gaseous Co(CO)(NO)(CNMe), name: carbonyl(methyl isocyanide)(nitrosyl)cobalt | PBE0-D3(BJ)//ωB97X-D3(BJ) (remark: not checked against measurements) | adiabatic ionisation potential (AIP) 6.61 eV | vertical electron affinity EA_v 0.37 eV
gaseous CF3CO, name: trifluoroacetyl radical | CCSD(T)//ωB97X-D3(BJ) | adiabatic ionisation potential (AIP) 8.55 eV | adiabatic electron affinity (AEA) 1.57 eV
gaseous Ph, name: phenyl radical | CCSD(T)//ωB97X-D3(BJ) | adiabatic ionisation potential (AIP) 8.23 eV | adiabatic electron affinity (AEA) 1.12 eV
gaseous CHCl=CHCl, name: (Z)-1,2-dichloroethylene | r²SCAN-D4//ωB97X-D3(BJ) (remark: the ion is twisted about the double bond) | adiabatic ionisation potential (AIP) 9.21 eV